Calculated properties

## Ga2ZnS4 [P-42m]
HSE06 results
average volume per atom: 21.0 Å³/atom

## Ti3GeN2 [P63/mmc]
r2SCAN results
average volume per atom: 11.6 Å³/atom